Calculated properties

Task: estimate the r²SCAN result for SrUS3 [Pnma].
Answer: hull distance 23 meV atom⁻¹, atomization energy per atom 5.31 eV atom⁻¹, density ρ 5.72 g/cm3 and energy of formation including the spin-orbit interaction -2.096 eV atom⁻¹